{"compound": "the reaction MoO2(CH3C(O)CHC(CH2)O)(acac)* → MoO2(acac)* + CH3C(O)CHC(CH2)O* on Mo(321)", "system": "acac: acetylacetonate", "method": "optB88-vdW//rev-vdW-DF2", "remark": "the same calculation in rev-vdW-DF2 missed its lab check; the barrier may be far too high, as the path may not begin at the reactant's lowest pose; an earlier saddle may be higher", "activation energy from the adsorbed reactant [eV]": 0.54}
{"compound": "the reaction CHCHCHCCH* → CHCCHCHC* + H* on Cu(111)", "method": "optB88-vdW//rev-vdW-DF2", "remark": "the same calculation in rev-vdW-DF2 missed its lab check", "activation energy from the adsorbed reactant [eV]": 1.16}
{"compound": "reaction Ru(dmbd)(CO)* → Ru(CO)* + dmbd* on Al-terminated RuAl(100)", "system": "dmbd: 2,3-dimethylbutadiene", "method": "r2SCAN+rVV10//rev-vdW-DF2", "remark": "the same calculation in rev-vdW-DF2 missed its lab check; a much lower path may exist; only an estimate, as no saddle converged", "activation energy from the adsorbed reactant [eV]": 1.85}
{"compound": "the reaction Ti(NH3)Br3* → Ti(HBr)(NH2)Br2* on N/Ti-terminated TiN(100)", "method": "r2SCAN+rVV10//rev-vdW-DF2", "remark": "the same calculation in rev-vdW-DF2 missed its lab check; further bonds break past the saddle", "activation energy from the adsorbed reactant [eV]": 1.94}
{"compound": "reaction cyclo[C(CH3)(O)CHCHCHCH]* → (MeCp)* + O* on Ir(211)", "method": "rev-vdW-DF2", "remark": "this method missed its lab check", "activation energy from the adsorbed reactant [eV]": 1.09}
{"compound": "SiClF3_ads → SiF3_ads + Cl_ads on silicon-terminated Mo3Si(110)", "method": "optB88-vdW//rev-vdW-DF2", "remark": "the same calculation in rev-vdW-DF2 missed its lab check", "activation energy from the adsorbed reactant [eV]": 0.38, "transition-state energy referenced to the vapor-phase reactant [eV]": 0.01}
{"compound": "N2H4* → 2 NH2* on NH-precovered Rh(111) (7.9 NH/nm²)", "system": "cell cross-section 1.01 nm^2", "method": "optB88-vdW//rev-vdW-DF2", "remark": "the same calculation in rev-vdW-DF2 missed its lab check on clean surfaces' barriers; the layer rearranges into a higher form than its reference, and a lower one may exist; the barrier may be too high, as the path starts above the reactants' lowest state", "activation energy from the adsorbed reactant [eV]": 0.81, "activation barrier for the back reaction starting from separately adsorbed products [eV]": 1.04}
{"compound": "SiCl3N(C(CH3)(NCH3))(CH3)_ads → SiCl2N(C(CH3)(NCH3))(CH3)_ads + Cl_ads on IrSi(011) (Si termination, b < a < c)", "method": "rev-vdW-DF2", "remark": "this method missed its lab check; a lower, chelated state may have been missed; DFT didn't follow the whole path", "activation energy from the adsorbed reactant [eV]": 0.43}
{"compound": "the reaction iPr-amd* → CH3CH(CH3)NC(CH2)NCH(CH3)CH3* + H* on Si-terminated NiSi2(111)", "system": "iPr-amd: N,N'-diisopropylacetamidinate", "method": "rev-vdW-DF2", "remark": "this method missed its lab check", "activation energy from the adsorbed reactant [eV]": 0.87}
{"compound": "reaction W((CH3)3CN)2(N(CH3)2)* → W((CH3)3CN)(N(CH3)2)* + (CH3)3CN* on W(110)", "method": "r2SCAN+rVV10//rev-vdW-DF2", "remark": "the same calculation in rev-vdW-DF2 missed its lab check", "activation energy from the adsorbed reactant [eV]": 1.01}
{"compound": "reaction Pt(MeCp)(CH3)3* → Pt(cyclo[C(CH2)CHCHCHCH])(CH3)3* + H* on Si-terminated PtSi(011) (axes b < a < c)", "method": "rev-vdW-DF2", "remark": "this method missed its lab check", "activation energy from the adsorbed reactant [eV]": 0.85, "transition-state energy referenced to the vapor-phase reactant [eV]": -0.16}
{"compound": "reaction chd* → cyclo[CH2CHCHCHCHCH]* + H* on Si-terminated hexagonal MoSi2(10-11)", "system": "chd: 1,3-cyclohexadiene", "method": "RPBE//rev-vdW-DF2", "activation energy from the adsorbed reactant [eV]": 1.35, "transition-state energy referenced to the vapor-phase reactant [eV]": 0.94}